{"formula": "c-elemental silicon", "case": "Bi–Se complex (Bi(Si)–Se(Si)), charge 0, spin 1/2, about C3v symmetry", "xc": "PBEsol on HSE06 geometries", "remark": "probably depends on the cell's size", "total bismuth spin population [electrons]": 0.01, "total selenium spin population [electrons]": 0.03, "total silicon spin population [electrons]": 0.96}